Calculated properties

TASK on r2SCAN geometries run on Si-site-doped SiGe (F-43m) with 2.2×10²⁰ P atoms per cm³ (0.926% of that sublattice), ordered alloy, periodic dopants in charge state q = 0, undoped lattice parameters from r2SCAN, w/o SOC (remark: not checked against measurements) finished: number of free electrons per dopant = 1
r2SCAN (VASP) run on cubic Ag (space group Fm-3m), As_Ag at the ISF on the (111) plane (remark: not checked against measurements) finished: segregation energy (on the site nearest the fault plane, negative if bound) = -0.044 eV
HSE06 on r2SCAN+rVV10 geometries run on Er-doped monoclinic HfO2 (P21/c) with Er on 6.25% of cation sites and charge-compensating vacancies on 1.56% of O sites, Hf30Er2O63 SQS supercell, one configuration, matched to the polar phase's (111) plane at -2% biaxial strain, own lowest-energy orientation (remark: not checked against measurements; the monoclinic phase is strongly distorted; 4f levels left out) finished: calculated band gap (counting any defect levels) = 5.55 eV
r2SCAN+rVV10 run on pristine NiAl (110) facet, Zr atom (bonded to 4 N, and to Ni of the surface) of intact adsorbed Zr(NMe2)4, coverage 1.08 × 10¹⁴ cm⁻² finished: shortest bond length Zr-N = 2.05 Å, longest bond length Zr-N = 2.37 Å, bond length Zr-Ni (to the surface) = 2.70 Å, height above the adsorbate-free surface's top heavy atom = 2.6 Å
RPBE//r2SCAN+rVV10 run on clean (001)-oriented slab of monoclinic WO3, ligand transfer O* + Hhfac → O-H* + hfac*, which hands hfac to a top W atom (originally bonded to 5 O), simulation cell with a 1.08 nm² cross-section parallel to the surface (remark: not checked against measurements) finished: adsorption energy before reaction (negative if bound) = 0.75 eV
ωB97X-D3(BJ) run on gaseous PtHMe3, name: hydridotrimethylplatinum finished: zero-point energy = 3.193 eV
ωB97M-V//ωB97X-D3(BJ) run on gas-phase ion-pair formation e⁻ + SiMe2(OSiH3) → SiMe(OSiH3)⁺ + CH3⁻ + e⁻ (remark: not checked against measurements) finished: thermochemical threshold energy at 0 K = 10.05 eV
RPBE ΔSCF on r2SCAN+rVV10 geometries run on bare (111)-oriented rhodium surface, O atom (in MoO2; bonded to Mo, and to Rh of the surface) of the adsorbed product of the step MoO2Cl* → MoO2* + Cl* (earlier: MoO2Cl2 dissociates at its bond to Cl), coverage 1.01 × 10¹⁴ cm⁻² (remark: its lab check passed, but had no case like this; the product may have lower forms) finished: core-level O 1s binding energy (from the Fermi level, calibrated to one measured line) = 529.48 eV